Compound, Space group, Case, Functional, Remark, Result
Pb₂Sn₂TeSSe₂, No. 123, "SL with (m, n) = (1, 1)", PET-OMat-S (machine-learned potential), -, elastic constant C44 11.84 GPa; Poisson's ratio νH in the Hill approximation 0.296; longitudinal wave speed cL in a polycrystal 3.324 km/s; polycrystalline shear wave velocity 1.789 km/s; θD from elastic constants 192.2 K
FePdPt₂, No. 123, -, EAM (force field), -, elastic constant C44 100.4 GPa; highest zone-center phonon frequency of the computed cell 219.3 cm-1; Poisson's ratio νH in the Hill approximation 0.370; longitudinal wave speed cL in a polycrystal 4.657 km/s; polycrystalline shear wave velocity 2.114 km/s; θD from elastic constants 295.3 K
BaAgAs, No. 194, -, DFT-PBE, -, elastic constant C44 25.08 GPa; Poisson's ratio νH in the Hill approximation 0.231; longitudinal wave speed cL in a polycrystal 3.676 km/s; polycrystalline shear wave velocity 2.175 km/s; θD from elastic constants 233.8 K
Mg₂AuAgZnCd, No. 187, "SL with (m, n) = (1, 1)", MACE-MPA-0 (machine-learned potential), -, elastic constant C44 11.73 GPa; highest zone-center phonon frequency of the computed cell 272.6 cm-1; Poisson's ratio νH in the Hill approximation 0.372; longitudinal wave speed cL in a polycrystal 3.400 km/s; polycrystalline shear wave velocity 1.537 km/s; θD from elastic constants 193.7 K
CdMnO₂, No. 156, -, MACE-MPA-0 (machine-learned potential), not the ground state, elastic constant C44 14.58 GPa; highest zone-center phonon frequency of the computed cell 431.8 cm-1
Mn₆Hg₂CN, No. 123, -, MACE-MPA-0 (machine-learned potential), -, elastic constant C44 86.38 GPa; highest zone-center phonon frequency of the computed cell 561.3 cm-1; Poisson's ratio νH in the Hill approximation 0.244; longitudinal wave speed cL in a polycrystal 4.725 km/s; polycrystalline shear wave velocity 2.750 km/s; θD from elastic constants 387.6 K
Mg₂SnSiO₆, No. 146, -, rigid-ion Morse (force field), -, elastic constant C44 90.46 GPa; highest zone-center phonon frequency of the computed cell 865.6 cm-1; Poisson's ratio νH in the Hill approximation 0.304; longitudinal wave speed cL in a polycrystal 8.325 km/s; polycrystalline shear wave velocity 4.419 km/s; θD from elastic constants 681.8 K
CoPdNi, No. 156, -, PET-OMat-S (machine-learned potential), -, elastic constant C44 69.74 GPa; highest zone-center phonon frequency of the computed cell 271.1 cm-1
TiSnSe₂S₂, No. 156, "SL with (m, n) = (2, 2)", SevenNet-l3i5+D3(BJ) (machine-learned potential), -, elastic constant C44 8.17 GPa; highest zone-center phonon frequency of the computed cell 324.8 cm-1; Poisson's ratio νH in the Hill approximation 0.303